Calculated properties

r2SCAN+rVV10//rev-vdW-DF2 gives solid C8H12GeO8 (SMILES CC(=O)[O][Ge]([O]C(C)=O)([O]C(C)=O)[O]C(C)=O) (molecular solid in P4̄21c, primitive cell of 2 formula units, assumed to pack like the corresponding silicon compound) (remark: the same calculation in rev-vdW-DF2 missed its lab check on differences between like compounds) a static sublimation energy (no vibrations) of 121.8 kJ/mol and a sublimation enthalpy at 298 K of 116.2 kJ/mol.